DFT results

Compound	Symmetry	System	Theory	Remark	Result
Ti3GaC	C2/m	Ta substituting for Ti (next to 1 C), 1 in 18	r2SCAN+rVV10	-	N(E) within ~0.4 eV of E<sub>F</sub> 0.659 states/eV per atom
(100)-oriented intermetallic Zr<sub>2</sub>Rh<sub>2</sub>Au surface	P4/mbm	11.0 Å film	optB86b-vdW	doubtful: the cells may differ in a second way, such as a distortion that only some of them made, so their differences needn't come from the stated change	N(E) within ~0.2 eV of E<sub>F</sub> 0.597 states/eV per atom
Ca3LaNi8	R3m	-	TM	doubtful: it includes the strain energy of another functional's geometry	E<sub>f</sub> -0.13 eV/atom
(010)-oriented intermetallic Ba<sub>2</sub>PtAuAl<sub>4</sub> surface	Amm2	8.5 Å film	PET-OMAD-S (machine-learned potential)	-	surface energy per unit area 1.01 J/m2
lead tin telluride PbSn<sub>2</sub>Te<sub>3</sub>	Immm	(010)-oriented surface, 15.9 Å film	DFT (PBEsol)	-	IP 4.22 eV
Mg2ZrTiNi4Bi4	I-4	-	HSE06 hybrid DFT	-	mass density 9.025 g/cm³; ⟨d<sub>NN</sub>⟩ 2.616 Å; unit cell dimension a 6.136 Å; c lattice constant 12.30 Å; mean Zr–neighbor distance (4 nearest neighbors) 2.640 Å; mean Ti–neighbor distance (4 nearest neighbors) 2.557 Å
intermetallic Sr<sub>3</sub>Ag<sub>2</sub>In<sub>9</sub>	C2/m	H<sub>i</sub><sup>0</sup> center, 28-atom cell, from the pure elements	HSE06 hybrid DFT	doubtful: it includes the strain energy of another functional's geometry	ΔE<sub>f</sub> 0.46 eV
Ta2NbMo8	C2/m	(001) surface, 20.5 Å film	r2SCAN+SOC	-	E<sub>vac</sub> − E<sub>F</sub> 3.72 eV